Formula; Space group; Case; Theory; Result
InTeI; No. 12; -; r2SCAN+D3(BJ); "lattice constant a 15.81 Å; lattice constant b 4.401 Å; lattice constant c 7.536 Å"
Pb3Bi2S6; No. 12; Al_{Pb} (site 3 of 3), 8.33% Al; r2SCAN meta-GGA; "lattice constant a 13.46 Å; lattice constant b 4.161 Å; lattice constant c 20.79 Å; change in volume per atom -1.120 %"
CaNiSnGe2; No. 42; -; r2SCAN meta-GGA; "lattice constant a 6.277 Å; lattice constant b 6.286 Å; lattice constant c 10.16 Å; density 6.013 g/cm³; mean distance to the nearest neighbour 2.573 Å; mean distance from Ca to its 17 nearest neighbours 3.388 Å"
Cs2GeCl5Br; No. 107; I_{Br}, 1 in 4; r2SCAN meta-GGA; "lattice constant a 7.500 Å; lattice constant c 10.25 Å; mean distance from the doped site to its nearest neighbour 2.718 Å; change in volume per atom 1.548 %"
VMoO5; P4/n; Te substituting for Mo, 1 in 4; DFT (PBEsol); "lattice constant a 6.544 Å; lattice constant c 4.432 Å; mean distance from the doped site to its 4 nearest neighbours 1.990 Å; change in volume per atom -1.023 %"
CdZrF6 (cadmium hexafluorozirconate); No. 225; -; r2SCAN meta-GGA; lattice constant a 8.464 Å
Ge5Se6; No. 12; -; DFT (PBEsol); "lattice constant a 6.607 Å; lattice constant b 11.52 Å; lattice constant c 6.685 Å; β of the conventional cell 109.5 °"
Hf3ZrS7Te; No. 156; Bi_{Zr}, 1 in 4; r2SCAN+D3(BJ); "lattice constant a 3.689 Å; lattice constant c 24.17 Å; mean distance from the doped site to its 3 nearest neighbours 2.758 Å; change in volume per atom 1.492 %"
CaIn2Te4; No. 66; Br_{Te} (site 2 of 2), 1 in 16; r2SCAN meta-GGA; "lattice constant a 7.282 Å; lattice constant b 11.49 Å; lattice constant c 11.61 Å; mean distance from the doped site to its 2 nearest neighbours 3.073 Å; change in volume per atom -0.534 %"
Hf5RuRh4; -; (110) film, about 9 Å thick; DFT (PBEsol); "lattice constant a 4.636 Å; lattice constant b 15.63 Å; mean distance to the nearest neighbour 2.686 Å; height between the outermost atoms 7.029 Å"
Pd2AgSn; Fm-3m; -; r2SCAN meta-GGA; lattice constant a 6.442 Å
LaY2In9; No. 123; Ta_{Y}, 1 in 4; r2SCAN meta-GGA; "lattice constant a 4.641 Å; lattice constant c 13.81 Å; mean distance from the doped site to its 12 nearest neighbours 3.175 Å; change in volume per atom -2.269 %"
SrZn4Ge3; No. 123; -; r2SCAN meta-GGA; "lattice constant a 4.416 Å; lattice constant c 7.894 Å"
LaNi4Zn8; No. 12; -; r2SCAN meta-GGA; "lattice constant a 9.943 Å; lattice constant b 8.609 Å; lattice constant c 4.997 Å"
V6WMo; No. 38; -; r2SCAN meta-GGA; "lattice constant a 4.321 Å; lattice constant b 6.061 Å; lattice constant c 8.456 Å"
Ti3IrCo2; No. 123; -; DFT (PBEsol); "lattice constant a 2.938 Å; lattice constant c 9.286 Å"